| Compound | Space group | Theory | Result |
|---|---|---|---|
| DyCu2Si2 | I4/mmm | r²SCAN | 5d-projected electron count per Dy site in the occupied bands 2.4; barycentre of the filled part of the Dy 5d band referenced to the Fermi energy -3.05 eV; 3d-projected electron count per Cu site in the occupied bands 9.7; barycentre of the filled part of the Cu 3d band referenced to the Fermi energy -3.92 eV; 3p-projected electron count per Si site in the occupied bands 3.2; barycentre of the filled part of the Si 3p band referenced to the Fermi energy -3.73 eV |
| YSc2Mg5 | I4/mmm | r²SCAN | average partial charge on yttrium by Bader partitioning 0.88 e; average partial charge on scandium by Bader partitioning 0.89 e; average partial charge on magnesium by Bader partitioning -0.53 e |
| LiTl2Rh3F12 | R-3m | HSE06 | calculated band gap E_g 3.5 eV |
| BaAlSi | P-6m2 | r²SCAN | modulus of rigidity (G) 40.7 GPa; Young's modulus E 96.8 GPa; lateral contraction ratio ν 0.19; theoretical density 3.82 g/cc; bulk modulus 50.8 GPa; A_U 0.14 |
| La4Ni2C5 | Pmm2 | r²SCAN | C44 51.1 GPa; C55 37.5 GPa; C66 51.1 GPa |
| CsTcF8 | P4/nmm | r2SCAN shifted to the HSE06 gap | zero-frequency electronic refractive index 1.77; electronic dielectric constant 3.12; index of refraction at 589 nm 1.83; double refraction at long wavelengths 0.038; refractive-index anisotropy at 589 nm 0.026; direct absorption onset at α = 1 μm⁻¹ 3.02 eV |
| C15H14N2O2 | P-1 | r2SCAN+rVV10 | density of states effective mass for electrons 5.0 m₀; effective conduction band density of states (300 K) 2.8e+20 cm^-3; splitting between the lowest and second-lowest conduction bands 0.08 eV; hole eff. mass 10 m₀; effective hole mass for density of states calculations 9.6 m₀; valence band effective density of states N_v at room temperature 7.5e+20 cm^-3 |
| ScCoPdAl | F-43m | r²SCAN | imaginary dielectric function ε_2 (interband only) at 3 eV 10; imaginary dielectric function ε_2 (interband only) at 5 eV 10 |